DFT results

1. Sr2Al3GaSe8 in Pm: N12 calculated energy band gap 2.75 eV
2. CsHI2 in I4/mcm: RS-DDH calculated energy band gap 5.95 eV
3. orthorhombic Mg2Zn3O5 in Imm2, #44, biaxial ε∥ = -3%, (001) plane: DFT-PBEsol elastic strain energy 7.384 meV per atom, average in-plane stress (σxx + σyy)/2 (tensile > 0) -3.370 GPa
4. orthorhombic TaRh in Cmmm, #65: DFT-HSE06 calculated energy band gap 0.00 eV [experiment: TaRh (phase not stated): band gap 0 eV (a metal, no gap)]
5. ZrFeNi6 in P4/mmm: DFT-r2SCAN density 8.741 g/cm^3, mean nearest-neighbour distance 2.498 Å, a-axis lattice constant 5.137 Å, length of lattice vector c 3.594 Å, mean distance d_avg of the 12 nearest atoms from the Fe site 2.520 Å
6. cubic Pd3Sb in Pm-3m, #221: PBEsol+DMFT max. long-lived d moment (PM state) 0.030 μB, maximum short-time (τ = 0) d-shell moment 0.681 μB, quasiparticle mass renormalisation 1.044
7. tetragonal BaCoS2: WC (remark: doubtful: it includes the strain energy of another functional's geometry) E_f -1.29 eV per atom
8. Ba2Cu3Se2Te2 in I4/mmm, on the lattice of Ba2Ag3Se2Te2: DFT-r2SCAN mean nearest-neighbour distance 2.848 Å, mean distance d_avg of the 4 nearest atoms from the Cu site 2.759 Å
9. orthorhombic Cu2ZnSiS2Se2 in Fmm2, #42, at 4 GPa: DFT (LDA) conduction-band effective mass 0.16 m0
10. ScAgSn2Se4 in P-1, P-1 order: M11 calculated energy band gap 5.22 eV
11. hexagonal SrAu3Ni2 in P6/mmm, #191: DFT (LDA) DOS within ~0.2 eV of EF 0.631 states/eV per atom, highest spin moment of any atom 0.000 μB
12. rhombohedral ScSbGa2O6 in R3, #146: DFT-PBEsol E_f -2.14 eV per atom
13. Pb4Se3Te in P4mm: DFT-r2SCAN calculated energy band gap 0.43 eV
14. hexagonal MoMnCu6 in P-6m2, #187, cell parameters taken from MoMnCo6: DFT-r2SCAN mean nearest-neighbour distance 2.473 Å, mean distance d_avg of the 12 nearest atoms from the Cu site 2.522 Å
15. tetragonal Sr2Pt3AuGa4 in P-4m2, #115: DFT-PBEsol E_f -0.78 eV per atom
16. tetragonal Zr4Ti4CdAg3 in I4mm, #107: r2SCAN+SOC atomic volume 19.4 Å³/atom